Calculated properties

transition state of the gas-phase protolysis NiCp2 + CH3SH → Ni(CH3S)Cp + CpH, along the triplet reaction path; ωB97X-D3(BJ); interatomic distance R(Ni-C) of the cleaving bond 2.37 angstrom; Mayer bond index of the breaking Ni···C bond 0.71; interatomic distance R(H-S) of the cleaving bond 1.71 angstrom; Mayer bond index of the breaking H···S bond 0.43; forming Ni–S bond length 2.28 angstrom; forming-bond Ni-S Mayer BO 0.71
product complex of the gas-phase ligand exchange Ni(CH2CHCH2)Cp + Al(N(CH3)2)3 → Ni(N(CH3)2)Cp + Al(CH2CHCH2)(N(CH3)2)2, S = 0; ωB97X-D3(BJ); nickel–carbon distance for the bond that the reaction cleaves 3.74 angstrom; MBO(Ni–C) for the bond broken during the reaction 0.00; aluminum–nitrogen distance for the bond that the reaction cleaves 1.92 angstrom; MBO(Al–N) for the bond broken during the reaction 0.70; d(Ni–N) for the bond formed by the reaction 1.95 angstrom; nickel-nitrogen bond order from Mayer analysis for the bond that the reaction forms 0.56
gas-phase protolysis Ni(CH2CHCH2)Cp + CH3CH2OH → Ni(CH3CH2O)Cp + CH3CHCH2; ωB97X-D3(BJ); distance between the Ni and C atoms of the reacting bond in the first reactant 1.94 angstrom; Mayer bond order in reactant 1 of the Ni–C bond involved in the reaction 1.96; Ni partial charge in the first reactant (Hirshfeld scheme) 0.10 e; reacting H-O bond distance in reactant 2 0.96 angstrom; Mayer's bond order for the reacting hydrogen-oxygen bond in the second-listed reactant 0.98